{"compound": "gas-phase silylation Si(CH3)3(N(CH3)2) + Si2H6 → CH3Si(CH3)2SiH3 + SiH3N(CH3)2", "method": "transition-state theory with Eckart tunneling on PBE0-D3(BJ)//ωB97X-D3(BJ)", "remark": "not checked against measurements", "log₁₀[k_∞(100 °C)/(cm³ molec⁻¹ s⁻¹)]": -40.5, "log₁₀[k_∞(200 °C)/(cm³ molec⁻¹ s⁻¹)]": -35.4, "log₁₀[k_∞(300 °C)/(cm³ molec⁻¹ s⁻¹)]": -32.0, "log₁₀[k_∞(400 °C)/(cm³ molec⁻¹ s⁻¹)]": -29.6}
{"compound": "amorphous HfO2 with 6.7 OH per nm²", "system": "N atom (bonded to 2 C and Zr; one of 2 alike) of intact adsorbed ZrCp(NMe2)3, coverage 0.84 per nm²", "method": "PBEsol ΔSCF on r2SCAN+rVV10 geometries", "remark": "not checked against measurements; one small patch, and a learned potential made the glass; a bond of the surface opens", "N 1s CLS w.r.t. N coordinated to 2 C and 1 Zr in the free CpZr(NMe2)3 molecule [eV]": -0.63}
{"compound": "amorphous InGaZnO4 (cooled at 270 K/ps)", "system": "Zn atom (bonded to 4 O; 2.86 Å from the defect) at an O vacancy holding two H (charge +2; as one H on metal and a hydroxyl; the missing O was bonded to 2 In, 1 Ga and 1 Zn; nearest metals Ga at 1.7 Å, Zn at 2.2 Å, In at 2.3 Å, In at 2.3 Å and In at 3.7 Å)", "method": "DFT-r2SCAN", "remark": "not checked against measurements; a learned potential made the glass; without the cell's charged background, about 0.2 eV higher per unit of positive charge; with the core hole its sign may differ", "Zn 1s BE shift (initial state only) vs. mean Zn BE of the defect-free film [eV]": -0.38, "initial-state Zn 1s core-level binding energy shift relative to the same atom in the defect-free structure [eV]": 0.03}
{"compound": "the gas-phase insertion SiHCl3 + SiF2 → SiHF2SiCl3", "method": "ωB97M-V//ωB97X-D3(BJ)", "remark": "this method missed its lab check on activation energies", "enthalpic barrier at 298 K from infinitely separated reactants along the singlet reaction path [kJ mol⁻¹]": 128.7}